Relaxed structures from a DFT study of an adlayer of ZrCp on Al-terminated D023-ZrAl3(110)

They can include metastable forms and reference structures, such as a clean host or a free molecule. Learned potentials proposed many of the starting structures, and made any amorphous part.

A slab (Al66C25H25Zr23), relaxed in rev-vdW-DF2 with the first 48 atoms held:
139
Lattice="12.1265 0 0 -0.2084 12.1247 0 0 0 30" pbc="T T F"
Al 6.063 0 6
Al 0.993 1.01 6
Al 8.05 2.021 6
Al 2.979 3.031 6
Al 10.036 4.042 6
Al 4.966 5.052 6
Al -0.104 6.062 6
Al 6.952 7.073 6
Al 1.882 8.083 6
Al 8.938 9.094 6
Al 3.869 10.104 6
Al 10.925 11.114 6
Al 3.529 0.505 7.417
Zr 10.662 1.439 7.417
Zr 5.437 2.602 7.417
Al 0.444 3.537 7.417
Al 7.502 4.546 7.417
Zr 2.508 5.481 7.417
Zr 9.41 6.644 7.417
Al 4.416 7.579 7.417
Al 11.474 8.588 7.417
Zr 6.481 9.523 7.417
Zr 1.256 10.685 7.417
Al 8.389 11.62 7.417
Al 6.063 0 8.834
Al 0.993 1.01 8.834
Al 8.05 2.021 8.834
Al 2.979 3.031 8.834
Al 10.036 4.042 8.834
Al 4.966 5.052 8.834
Al -0.104 6.062 8.834
Al 6.952 7.073 8.834
Al 1.882 8.083 8.834
Al 8.938 9.094 8.834
Al 3.869 10.104 8.834
Al 10.925 11.114 8.834
Zr 3.451 0.581 10.25
Al 10.584 1.516 10.25
Al 5.515 2.525 10.25
Zr 0.522 3.46 10.25
Zr 7.423 4.623 10.25
Al 2.43 5.558 10.25
Al 9.488 6.567 10.25
Zr 4.495 7.502 10.25
Zr 11.396 8.665 10.25
Al 6.403 9.599 10.25
Al 1.334 10.608 10.25
Zr 8.467 11.543 10.25
Al 8.047 2.024 11.575
Al 10.024 4.048 11.642
Al 3.862 10.123 11.618
Al 5.832 12.119 11.631
Al 1.008 1.028 11.717
Al 2.982 3.049 11.697
Al 4.97 5.07 11.735
Al -0.097 6.082 11.68
Al 6.945 7.059 11.724
Al 1.881 8.095 11.673
Al 8.933 9.078 11.705
Al 10.927 11.121 11.684
Al 8.416 11.563 13.037
Zr 10.655 1.427 13.08
Zr 5.42 2.631 13.068
Al 0.439 3.559 13.072
Zr 2.49 5.503 13.1
Zr 9.402 6.642 13.1
Al 4.412 7.561 13.08
Al 11.445 8.619 13.107
Zr 6.472 9.52 13.102
Zr 1.213 10.718 13.081
Al 3.488 0.539 13.37
Al 7.466 4.565 13.412
Al 8.032 1.923 14.231
Al 3.843 10.09 14.31
Al 5.846 12.122 14.322
Al 10.114 3.909 14.38
Al 1.858 8.133 14.437
Al 2.996 3.028 14.541
Al -0.054 6.113 14.523
Al 1.001 1.028 14.625
Al 6.922 7.028 14.63
Al 10.872 11.153 14.598
Al 4.949 5.093 14.703
Al 8.837 8.966 14.738
Zr 8.254 11.597 15.819
Zr 0.555 3.563 15.91
Zr 4.452 7.789 15.909
Zr 11.337 8.729 15.955
Zr 9.673 5.986 16.14
H 8.223 2.573 16.497
H 7.236 4.102 16.893
H 1.483 10.554 16.912
C 8.249 1.6 16.976
H 5.329 10.624 17.038
H 6.917 6.657 17.204
H 6.078 1.099 17.264
H 10.45 1.362 17.343
H 3.318 2.489 17.31
H 2.966 5.156 17.334
C 7.122 0.848 17.436
C 7.934 4.733 17.439
C 0.726 9.984 17.445
C 9.435 1.001 17.504
C 5.073 9.663 17.476
C 2.399 3.008 17.577
C 2.224 4.418 17.637
C 7.746 6.12 17.627
H 7.04 8.626 17.55
H 11.24 11.494 17.602
H 1.609 7.938 17.671
C 5.969 8.593 17.734
C 0.78 8.614 17.828
C 11.572 10.477 17.774
C 3.787 9.277 17.916
H 2.917 9.911 17.919
C 1.2 2.397 18.04
C 9.134 4.368 18.093
C 0.924 4.684 18.13
H 1.038 1.328 18.166
H 9.54 3.368 18.166
C 7.415 11.912 18.236
H 0.5 5.671 18.283
C 5.216 7.533 18.332
C 10.821 9.412 18.341
C 8.825 12.016 18.288
C 0.288 3.433 18.387
C 8.818 6.63 18.404
C 3.875 7.96 18.43
C 11.652 8.262 18.388
C 9.683 5.535 18.676
H 5.593 6.589 18.709
H 9.798 9.465 18.698
H 6.822 11.153 18.741
H 11.436 3.289 18.833
H 8.922 7.646 18.765
H 11.404 7.318 18.851
H 3.075 7.381 18.885
H 9.478 11.381 18.873
H 10.583 5.556 19.287

A slab (Al66C25H25Zr23), relaxed in rev-vdW-DF2 with the first 48 atoms held:
139
Lattice="12.1265 0 0 -0.2084 12.1247 0 0 0 30" pbc="T T F"
Al 6.063 0 6
Al 0.993 1.01 6
Al 8.05 2.021 6
Al 2.979 3.031 6
Al 10.036 4.042 6
Al 4.966 5.052 6
Al -0.104 6.062 6
Al 6.952 7.073 6
Al 1.882 8.083 6
Al 8.938 9.094 6
Al 3.869 10.104 6
Al 10.925 11.114 6
Al 3.529 0.505 7.417
Zr 10.662 1.439 7.417
Zr 5.437 2.602 7.417
Al 0.444 3.537 7.417
Al 7.502 4.546 7.417
Zr 2.508 5.481 7.417
Zr 9.41 6.644 7.417
Al 4.416 7.579 7.417
Al 11.474 8.588 7.417
Zr 6.481 9.523 7.417
Zr 1.256 10.685 7.417
Al 8.389 11.62 7.417
Al 6.063 0 8.834
Al 0.993 1.01 8.834
Al 8.05 2.021 8.834
Al 2.979 3.031 8.834
Al 10.036 4.042 8.834
Al 4.966 5.052 8.834
Al -0.104 6.062 8.834
Al 6.952 7.073 8.834
Al 1.882 8.083 8.834
Al 8.938 9.094 8.834
Al 3.869 10.104 8.834
Al 10.925 11.114 8.834
Zr 3.451 0.581 10.25
Al 10.584 1.516 10.25
Al 5.515 2.525 10.25
Zr 0.522 3.46 10.25
Zr 7.423 4.623 10.25
Al 2.43 5.558 10.25
Al 9.488 6.567 10.25
Zr 4.495 7.502 10.25
Zr 11.396 8.665 10.25
Al 6.403 9.599 10.25
Al 1.334 10.608 10.25
Zr 8.467 11.543 10.25
Al 6.055 0.008 11.552
Al 3.862 10.11 11.615
Al 0.997 1.018 11.715
Al 8.051 2.011 11.686
Al 2.961 3.031 11.715
Al 10.03 4.052 11.66
Al 4.96 5.064 11.716
Al -0.102 6.068 11.685
Al 6.97 7.067 11.695
Al 1.889 8.081 11.671
Al 8.953 9.1 11.715
Al 10.924 11.125 11.697
Zr 5.421 2.608 13.038
Zr 10.667 1.452 13.078
Al 0.434 3.564 13.08
Al 7.494 4.561 13.11
Zr 2.514 5.48 13.12
Zr 9.412 6.649 13.099
Al 4.429 7.538 13.057
Al 11.502 8.559 13.078
Zr 6.479 9.492 13.084
Zr 1.245 10.693 13.085
Al 3.484 0.522 13.376
Al 8.454 11.581 13.364
Al 5.903 12.064 14.182
Al 3.889 10.043 14.296
Al 10.067 4.038 14.419
Al 1.883 8.117 14.442
Al 8.065 2.062 14.487
Al -0.101 6.094 14.494
Al 10.914 11.136 14.538
Al 0.978 1.049 14.595
Al 2.979 2.982 14.597
Al 6.98 7.077 14.611
Al 8.932 9.11 14.604
Al 4.869 4.951 14.817
Zr 0.576 3.55 15.913
Zr 4.49 7.655 15.852
Zr 11.384 8.771 15.906
Zr 5.541 2.045 16.021
Zr 7.448 4.56 15.964
H 6.618 11.222 16.602
H 3.91 11.379 16.647
H 10.092 5.875 16.902
C 6.026 11.987 17.105
H 10.381 11.575 17.238
C 4.599 12.04 17.169
C 9.234 5.443 17.412
H 1.901 7.091 17.398
H 2.594 9.678 17.419
C 10.724 10.587 17.545
H 9.765 3.272 17.55
H 1.521 1.093 17.694
H 7.886 7.197 17.671
C 2.872 7.477 17.696
C 3.246 8.851 17.681
H 8.806 9.436 17.717
H 3.156 3.285 17.752
C 9.069 4.074 17.762
C 8.064 6.135 17.815
C 9.891 9.458 17.806
H 0.797 10.887 17.808
C 6.744 0.896 17.937
C 1.227 2.124 17.87
C 2.08 3.268 17.895
C -0.068 10.234 17.888
C 4.447 0.958 18.048
H 7.799 1.095 18.107
C 4.004 6.71 18.087
C 4.606 8.932 18.062
H 11.166 1.909 18.236
C 12.035 2.559 18.162
C 1.276 4.398 18.194
H 4.037 5.63 18.208
H 5.191 9.841 18.161
H 1.628 5.413 18.335
C 5.078 7.624 18.307
C 10.72 8.415 18.308
H 3.442 1.218 18.354
C 7.816 3.927 18.395
C -0.059 3.962 18.366
C 7.18 5.191 18.413
C -0.072 8.899 18.361
C 5.636 1.578 18.515
H 11.234 4.595 18.647
H 10.385 7.436 18.64
H 6.071 7.392 18.669
H 0.785 8.356 18.744
H 7.461 3.03 18.873
H 6.207 5.384 18.851
H 5.663 2.393 19.234

A slab (Al66C25H25Zr23), relaxed in rev-vdW-DF2 with the first 48 atoms held:
139
Lattice="12.1265 0 0 -0.2084 12.1247 0 0 0 30" pbc="T T F"
Al 6.063 0 6
Al 0.993 1.01 6
Al 8.05 2.021 6
Al 2.979 3.031 6
Al 10.036 4.042 6
Al 4.966 5.052 6
Al -0.104 6.062 6
Al 6.952 7.073 6
Al 1.882 8.083 6
Al 8.938 9.094 6
Al 3.869 10.104 6
Al 10.925 11.114 6
Al 3.529 0.505 7.417
Zr 10.662 1.439 7.417
Zr 5.437 2.602 7.417
Al 0.444 3.537 7.417
Al 7.502 4.546 7.417
Zr 2.508 5.481 7.417
Zr 9.41 6.644 7.417
Al 4.416 7.579 7.417
Al 11.474 8.588 7.417
Zr 6.481 9.523 7.417
Zr 1.256 10.685 7.417
Al 8.389 11.62 7.417
Al 6.063 0 8.834
Al 0.993 1.01 8.834
Al 8.05 2.021 8.834
Al 2.979 3.031 8.834
Al 10.036 4.042 8.834
Al 4.966 5.052 8.834
Al -0.104 6.062 8.834
Al 6.952 7.073 8.834
Al 1.882 8.083 8.834
Al 8.938 9.094 8.834
Al 3.869 10.104 8.834
Al 10.925 11.114 8.834
Zr 3.451 0.581 10.25
Al 10.584 1.516 10.25
Al 5.515 2.525 10.25
Zr 0.522 3.46 10.25
Zr 7.423 4.623 10.25
Al 2.43 5.558 10.25
Al 9.488 6.567 10.25
Zr 4.495 7.502 10.25
Zr 11.396 8.665 10.25
Al 6.403 9.599 10.25
Al 1.334 10.608 10.25
Zr 8.467 11.543 10.25
Al 6.057 0.008 11.551
Al 3.864 10.11 11.616
Al 0.999 1.017 11.714
Al 8.054 2.011 11.685
Al 2.964 3.031 11.714
Al 10.033 4.051 11.659
Al 4.963 5.063 11.716
Al -0.099 6.067 11.685
Al 6.972 7.067 11.696
Al 1.891 8.08 11.673
Al 8.955 9.099 11.716
Al 10.926 11.124 11.698
Zr 5.425 2.606 13.038
Zr 10.671 1.45 13.079
Al 0.439 3.562 13.079
Al 7.499 4.56 13.11
Zr 2.519 5.478 13.121
Zr 9.417 6.648 13.099
Al 4.433 7.537 13.057
Al 11.507 8.557 13.078
Zr 6.483 9.491 13.085
Zr 1.249 10.691 13.085
Al 3.49 0.518 13.375
Al 8.46 11.578 13.365
Al 5.908 12.061 14.181
Al 3.894 10.042 14.299
Al 10.075 4.037 14.414
Al 1.89 8.115 14.447
Al 8.072 2.059 14.483
Al -0.093 6.091 14.493
Al 10.919 11.133 14.54
Al 0.985 1.046 14.592
Al 2.988 2.979 14.593
Al 6.99 7.074 14.613
Al 8.939 9.108 14.607
Al 4.88 4.948 14.816
Zr 0.592 3.544 15.912
Zr 4.504 7.65 15.851
Zr 11.397 8.766 15.905
Zr 5.554 2.038 16.023
Zr 7.463 4.555 15.965
H 6.634 11.214 16.589
H 3.928 11.374 16.669
H 10.132 5.854 16.879
C 6.049 11.98 17.099
C 4.624 12.035 17.183
H 10.42 11.568 17.252
C 9.276 5.422 17.393
H 1.942 7.075 17.425
H 9.801 3.249 17.518
H 2.63 9.663 17.451
C 10.76 10.578 17.554
H 1.567 1.079 17.669
H 3.189 3.279 17.731
C 9.111 4.052 17.741
H 7.941 7.181 17.675
C 2.915 7.461 17.716
C 3.286 8.835 17.701
H 8.839 9.435 17.738
C 8.115 6.118 17.814
C 9.923 9.452 17.82
H 0.836 10.868 17.799
C 6.78 0.89 17.924
C 1.267 2.106 17.854
C 2.113 3.255 17.88
C -0.031 10.218 17.885
C 4.485 0.954 18.065
H 7.837 1.087 18.078
C 4.053 6.694 18.088
C 4.651 8.918 18.063
H 11.209 1.878 18.237
C 12.075 2.533 18.16
C 1.307 4.379 18.194
H 4.09 5.614 18.204
H 5.237 9.826 18.156
H 1.656 5.394 18.341
C 5.129 7.609 18.296
C 10.752 8.404 18.312
H 3.485 1.216 18.385
C -0.025 3.934 18.374
C 7.866 3.909 18.39
C 7.236 5.176 18.422
C -0.037 8.882 18.355
C 5.681 1.573 18.516
H 6.128 7.377 18.641
H 10.416 7.425 18.642
H 11.267 4.56 18.665
H 0.82 8.334 18.731
H 7.514 3.012 18.87
H 6.27 5.373 18.875
H 5.717 2.388 19.233

A slab (Al66C30H30Zr24), relaxed in rev-vdW-DF2 with the first 48 atoms held:
150
Lattice="12.1265 0 0 -0.2084 12.1247 0 0 0 30" pbc="T T F"
Al 6.063 0 6
Al 0.993 1.01 6
Al 8.05 2.021 6
Al 2.979 3.031 6
Al 10.036 4.042 6
Al 4.966 5.052 6
Al -0.104 6.062 6
Al 6.952 7.073 6
Al 1.882 8.083 6
Al 8.938 9.094 6
Al 3.869 10.104 6
Al 10.925 11.114 6
Al 3.529 0.505 7.417
Zr 10.662 1.439 7.417
Zr 5.437 2.602 7.417
Al 0.444 3.537 7.417
Al 7.502 4.546 7.417
Zr 2.508 5.481 7.417
Zr 9.41 6.644 7.417
Al 4.416 7.579 7.417
Al 11.474 8.588 7.417
Zr 6.481 9.523 7.417
Zr 1.256 10.685 7.417
Al 8.389 11.62 7.417
Al 6.063 0 8.834
Al 0.993 1.01 8.834
Al 8.05 2.021 8.834
Al 2.979 3.031 8.834
Al 10.036 4.042 8.834
Al 4.966 5.052 8.834
Al -0.104 6.062 8.834
Al 6.952 7.073 8.834
Al 1.882 8.083 8.834
Al 8.938 9.094 8.834
Al 3.869 10.104 8.834
Al 10.925 11.114 8.834
Zr 3.451 0.581 10.25
Al 10.584 1.516 10.25
Al 5.515 2.525 10.25
Zr 0.522 3.46 10.25
Zr 7.423 4.623 10.25
Al 2.43 5.558 10.25
Al 9.488 6.567 10.25
Zr 4.495 7.502 10.25
Zr 11.396 8.665 10.25
Al 6.403 9.599 10.25
Al 1.334 10.608 10.25
Zr 8.467 11.543 10.25
Al 6.065 0.001 11.613
Al 8.05 2.016 11.614
Al 10.038 4.043 11.613
Al -0.104 6.057 11.614
Al 1.884 8.084 11.613
Al 3.869 10.099 11.614
Al 0.999 1.004 11.71
Al 2.99 3.028 11.715
Al 4.972 5.045 11.71
Al 6.963 7.07 11.715
Al 8.944 9.087 11.71
Al 10.935 11.111 11.715
Zr 10.672 1.434 13.045
Zr 2.519 5.476 13.045
Zr 6.491 9.517 13.045
Al 3.491 0.558 13.067
Zr 5.479 2.582 13.113
Al 7.464 4.6 13.067
Zr 9.452 6.623 13.113
Al 11.437 8.641 13.067
Zr 1.298 10.665 13.113
Al 0.482 3.506 13.352
Al 4.455 7.548 13.352
Al 8.428 11.589 13.352
Al 6.019 0.013 14.299
Al 8.067 2.053 14.296
Al 9.991 4.055 14.299
Al -0.087 6.095 14.296
Al 1.837 8.096 14.299
Al 3.886 10.136 14.296
Al 1.037 1.056 14.557
Al 2.963 2.998 14.572
Al 5.01 5.098 14.557
Al 6.936 7.04 14.572
Al 8.982 9.14 14.557
Al 10.909 11.081 14.572
Zr 3.472 0.503 15.878
Zr 7.445 4.545 15.878
Zr 11.417 8.586 15.878
H 10.832 2.017 16.174
H 2.677 6.058 16.172
H 6.652 10.102 16.174
H 1.315 3.829 16.789
H 5.288 7.873 16.787
H 9.26 11.913 16.788
Zr 4.506 3.57 16.925
Zr 8.478 7.612 16.925
Zr 0.324 11.653 16.925
C 11.014 1.386 17.041
C 2.86 5.427 17.039
C 6.834 9.47 17.04
H 8.784 1.961 17.329
H 0.63 6.003 17.328
H 4.603 10.045 17.33
C 10.283 0.21 17.376
C 2.129 4.251 17.376
C 6.102 8.294 17.375
H 6.207 0.21 17.52
H 10.18 4.252 17.52
H 2.026 8.293 17.52
C 8.386 2.932 17.586
C 0.232 6.973 17.586
C 4.205 11.016 17.587
C 5.137 0.097 17.685
C 9.11 4.138 17.685
C 0.956 8.179 17.685
C 4.212 1.15 18.047
C 7.033 3.171 17.963
C 8.184 5.191 18.047
C 11.006 7.212 17.963
C 0.03 9.232 18.047
C 2.852 11.254 17.963
C 11.948 1.634 18.073
H 0.496 2.479 18.112
C 3.794 5.677 18.071
H 4.468 6.522 18.109
C 7.767 9.717 18.073
H 8.442 10.563 18.113
H 6.347 2.362 18.215
H 10.319 6.403 18.215
H 2.165 10.446 18.216
C 2.931 0.511 18.291
C 6.903 4.552 18.29
C 10.876 8.593 18.291
H 4.495 2.049 18.635
C 2.615 3.793 18.626
H 8.467 6.091 18.635
C 6.587 7.834 18.624
H 0.313 10.131 18.636
C 10.56 11.875 18.625
H 2.103 0.971 18.812
H 6.075 5.011 18.811
H 10.048 9.052 18.812
C 11.813 0.609 19.052
C 3.659 4.653 19.052
C 7.631 8.693 19.052
H 2.265 2.931 19.185
H 6.235 6.972 19.182
H 10.209 11.013 19.183
H 0.23 0.526 19.992
H 4.203 4.571 19.991
H 8.173 8.609 19.992

A slab (Al66C30H30Zr24), relaxed in rev-vdW-DF2 with the first 48 atoms held:
150
Lattice="12.1265 0 0 -0.2084 12.1247 0 0 0 30" pbc="T T F"
Al 6.063 0 6
Al 0.993 1.01 6
Al 8.05 2.021 6
Al 2.979 3.031 6
Al 10.036 4.042 6
Al 4.966 5.052 6
Al -0.104 6.062 6
Al 6.952 7.073 6
Al 1.882 8.083 6
Al 8.938 9.094 6
Al 3.869 10.104 6
Al 10.925 11.114 6
Al 3.529 0.505 7.417
Zr 10.662 1.439 7.417
Zr 5.437 2.602 7.417
Al 0.444 3.537 7.417
Al 7.502 4.546 7.417
Zr 2.508 5.481 7.417
Zr 9.41 6.644 7.417
Al 4.416 7.579 7.417
Al 11.474 8.588 7.417
Zr 6.481 9.523 7.417
Zr 1.256 10.685 7.417
Al 8.389 11.62 7.417
Al 6.063 0 8.834
Al 0.993 1.01 8.834
Al 8.05 2.021 8.834
Al 2.979 3.031 8.834
Al 10.036 4.042 8.834
Al 4.966 5.052 8.834
Al -0.104 6.062 8.834
Al 6.952 7.073 8.834
Al 1.882 8.083 8.834
Al 8.938 9.094 8.834
Al 3.869 10.104 8.834
Al 10.925 11.114 8.834
Zr 3.451 0.581 10.25
Al 10.584 1.516 10.25
Al 5.515 2.525 10.25
Zr 0.522 3.46 10.25
Zr 7.423 4.623 10.25
Al 2.43 5.558 10.25
Al 9.488 6.567 10.25
Zr 4.495 7.502 10.25
Zr 11.396 8.665 10.25
Al 6.403 9.599 10.25
Al 1.334 10.608 10.25
Zr 8.467 11.543 10.25
Al -0.104 6.059 11.609
Al 1.892 8.075 11.62
Al 3.869 10.089 11.6
Al 5.853 12.118 11.627
Al 1.007 1.019 11.722
Al 8.043 2.01 11.674
Al 2.995 3.023 11.682
Al 10.046 4.045 11.664
Al 4.982 5.041 11.72
Al 6.959 7.06 11.725
Al 8.94 9.084 11.692
Al 10.921 11.098 11.709
Al 3.497 0.505 13.025
Zr 10.672 1.415 13.049
Zr 2.514 5.445 13.045
Al 11.469 8.61 13.033
Zr 5.441 2.557 13.107
Al 7.478 4.576 13.145
Zr 9.45 6.645 13.116
Zr 6.504 9.51 13.071
Zr 1.261 10.672 13.078
Al 4.437 7.538 13.331
Al 0.446 3.509 13.353
Al 8.385 11.631 13.351
Al -0.105 6.076 14.3
Al 1.832 8.094 14.313
Al 3.829 10.137 14.268
Al 5.801 12.122 14.348
Al 7.953 2.079 14.517
Al 2.921 2.891 14.475
Al 9.988 4.112 14.469
Al 9.04 9.181 14.492
Al 5.022 5.082 14.554
Al 6.888 7.046 14.558
Al 10.95 11.112 14.602
Al 0.951 0.998 14.66
Zr 3.572 0.498 15.822
H 2.127 5.42 15.778
Zr 11.41 8.431 15.839
Zr 10.354 1.72 16.008
Zr 7.427 4.708 16.046
H 5.798 9.605 15.984
H 7.93 11.05 16.649
C 2.546 5.045 16.706
Zr 4.401 3.471 16.844
Zr 8.309 7.887 16.855
C 6.398 9.456 16.875
H 1.267 3.268 17.099
H 10.048 10.935 17.094
H 4.06 6.602 17.177
C 7.522 10.236 17.246
H 0.319 12.11 17.203
C 2.044 3.942 17.448
H 1.174 6.294 17.415
C 3.534 5.705 17.489
H 4.091 9.925 17.46
C 10.248 11.909 17.533
C 11.739 0.394 17.616
H 10.711 5.928 17.736
C 0.472 7.07 17.66
C 3.849 10.959 17.67
H 5.841 11.991 17.692
C 11.219 6.88 17.841
C 4.761 12.042 17.781
H 5.298 7.848 17.934
C 0.788 8.428 17.901
C 6.14 8.53 17.909
H 1.793 8.84 17.868
H 1.639 10.853 17.939
H 7.896 2.311 18.034
C 2.545 11.445 17.954
C 4.205 1.095 18.088
C 7.779 3.381 18.124
H 9.858 4.187 18.055
C 8.792 4.361 18.127
C 9.518 0.636 18.175
C 2.833 0.691 18.237
C 6.513 4.042 18.192
C 8.174 5.65 18.228
C 10.642 8.151 18.162
C 11.717 9.115 18.212
H 8.469 0.416 18.346
C 11.59 1.617 18.322
C 6.768 5.437 18.349
H 2.006 1.327 18.52
H 6.022 6.192 18.536
C 7.95 9.794 18.523
H 11.619 10.144 18.541
H 4.629 1.98 18.599
H 0.238 2.331 18.584
H 5.621 3.547 18.648
C 10.236 1.752 18.678
C 2.722 3.923 18.697
C 3.625 5.018 18.726
H 8.702 6.518 18.662
H 9.704 8.308 18.709
C 7.11 8.723 18.932
H 8.779 10.204 19.095
H 9.827 2.545 19.291
H 2.576 3.214 19.509
H 4.275 5.268 19.562
H 7.17 8.185 19.876

A slab (Al66C30H30Zr24), relaxed in rev-vdW-DF2 with the first 48 atoms held:
150
Lattice="12.1265 0 0 -0.2084 12.1247 0 0 0 30" pbc="T T F"
Al 6.063 0 6
Al 0.993 1.01 6
Al 8.05 2.021 6
Al 2.979 3.031 6
Al 10.036 4.042 6
Al 4.966 5.052 6
Al -0.104 6.062 6
Al 6.952 7.073 6
Al 1.882 8.083 6
Al 8.938 9.094 6
Al 3.869 10.104 6
Al 10.925 11.114 6
Al 3.529 0.505 7.417
Zr 10.662 1.439 7.417
Zr 5.437 2.602 7.417
Al 0.444 3.537 7.417
Al 7.502 4.546 7.417
Zr 2.508 5.481 7.417
Zr 9.41 6.644 7.417
Al 4.416 7.579 7.417
Al 11.474 8.588 7.417
Zr 6.481 9.523 7.417
Zr 1.256 10.685 7.417
Al 8.389 11.62 7.417
Al 6.063 0 8.834
Al 0.993 1.01 8.834
Al 8.05 2.021 8.834
Al 2.979 3.031 8.834
Al 10.036 4.042 8.834
Al 4.966 5.052 8.834
Al -0.104 6.062 8.834
Al 6.952 7.073 8.834
Al 1.882 8.083 8.834
Al 8.938 9.094 8.834
Al 3.869 10.104 8.834
Al 10.925 11.114 8.834
Zr 3.451 0.581 10.25
Al 10.584 1.516 10.25
Al 5.515 2.525 10.25
Zr 0.522 3.46 10.25
Zr 7.423 4.623 10.25
Al 2.43 5.558 10.25
Al 9.488 6.567 10.25
Zr 4.495 7.502 10.25
Zr 11.396 8.665 10.25
Al 6.403 9.599 10.25
Al 1.334 10.608 10.25
Zr 8.467 11.543 10.25
Al 8.05 2.026 11.582
Al 3.869 10.109 11.606
Al 5.835 12.122 11.626
Al 1.004 1.025 11.715
Al 2.982 3.045 11.681
Al 10.006 4.061 11.656
Al 12.015 6.076 11.67
Al 6.963 7.069 11.711
Al 1.893 8.087 11.674
Al 8.937 9.078 11.704
Al 10.929 11.129 11.685
Al 4.986 5.063 11.75
Al 0.417 3.572 13.036
Al 8.426 11.576 13.03
Zr 10.651 1.452 13.089
Zr 5.397 2.624 13.094
Zr 2.519 5.482 13.094
Zr 9.409 6.661 13.132
Al 4.466 7.517 13.136
Al 11.445 8.627 13.088
Zr 6.484 9.523 13.102
Zr 1.225 10.7 13.073
Al 7.446 4.577 13.344
Al 3.484 0.525 13.377
Al 8.032 1.962 14.238
Al 6.065 -0.001 14.304
Al 3.861 10.061 14.278
Al 10.036 4.05 14.392
Al -0.019 6.125 14.435
Al 1.902 8.125 14.43
Al 2.893 3.001 14.487
Al 0.997 0.99 14.597
Al 6.932 7.02 14.625
Al 10.896 11.173 14.591
Al 8.874 9.032 14.688
Al 4.894 5.015 14.908
Zr 0.368 3.5 15.827
Zr 8.279 11.656 15.803
Zr 11.412 8.737 15.907
Zr 4.568 7.779 15.98
H 8.286 4.729 16.212
H 7.96 2.611 16.584
Zr 10.405 5.796 16.71
H 5.242 10.849 16.775
H 3.362 3.458 16.946
H 1.55 10.632 16.875
C 8.126 1.62 17.003
H 2.105 5.806 16.973
H 7.995 7.226 17.093
H 7.171 9.037 17.21
H 6.018 0.922 17.316
H 10.353 1.53 17.301
C 2.339 3.609 17.286
C 8.283 4.964 17.315
C 5.113 9.892 17.273
C 1.702 4.872 17.365
C 0.804 10.04 17.4
C 7.082 0.754 17.462
C 9.369 1.107 17.499
C 6.126 8.936 17.5
H 11.27 11.5 17.518
Zr 6.056 5.425 17.633
H 1.773 8.042 17.693
C 11.626 10.492 17.702
C 8.271 6.395 17.752
C 0.903 8.68 17.793
C 1.489 2.635 17.905
C 3.922 9.436 17.902
H 1.714 1.578 18.031
C 0.426 4.683 17.974
H 2.998 9.992 17.956
C 9.264 4.317 18.201
C 5.541 7.838 18.219
C 7.477 11.856 18.242
H 4.652 2.639 18.296
C 0.318 3.296 18.335
H 9.441 3.253 18.256
C 11.774 8.279 18.33
C 10.898 9.408 18.264
C 8.873 12.078 18.268
H 11.953 5.495 18.413
C 4.173 8.185 18.486
H 9.866 9.432 18.602
H 6.956 11.047 18.747
H 11.602 2.837 18.848
C 5.074 3.474 18.847
H 9.593 11.477 18.811
C 9.178 6.53 18.858
H 6.173 7.202 18.875
H 11.6 7.375 18.903
H 3.466 7.58 19.05
H 7.207 2.851 19.087
H 3.314 4.823 19.213
C 9.709 5.265 19.152
C 6.421 3.571 19.286
C 4.369 4.611 19.346
H 9.368 7.449 19.405
C 6.554 4.766 20.041
H 10.386 5.046 19.978
C 5.282 5.389 20.092
H 7.465 5.133 20.504
H 5.048 6.316 20.611
